DFT results

Crystal & Symmetry & Case & Functional & Density of electronic states g(E) within roughly 0.2 eV on either side of the Fermi level [states/eV per atom] \\
\hline
C2 Mo1 Si1 & P6$_{3}$mc, hexagonal & (11$\bar{2}$0) surface, film thickness 6.2 Å & rev-vdW-DF2 & 0.418 \\